Calculated properties

At the r²SCAN-D4/SMD//B3LYP-D4 level, the aqueous oxidation of the Si-Si bond of SiH(OH)-Si on an edge of a ten-atom cage cut from silicon and capped with H, as on a (100) face (a cluster model of silicon) by H2O2 with F⁻ (3 further explicit waters, etchant at 1 mol/L, its parts already together, multistep oxidation) (remark: this method missed its lab check) shows a G(reactant complex) − G(separated reactants) at 25 °C of 2.7 kJ/mol, a first transition-state Gibbs energy referenced to infinitely separated reactants (silicon–oxygen bond formation and 2 hydrogen transfers, 25 °C) of 50.2 kJ/mol, a free energy of the adduct intermediate relative to the isolated reactants at 25 °C of 38.2 kJ/mol, a Gibbs free energy of TS2 (Si–O bond formation, Si–Si and O–O bond cleavage, 2 H transfers) relative to the separated reactants at 25 °C of 22.0 kJ/mol and a Gibbs free energy change from the separated reactants to the product complex at 25 °C of -482.9 kJ/mol.